r2SCAN run on ordered IrAl0.5Ga0.5 in Fm-3m finished: bulk modulus B_0 = 252 GPa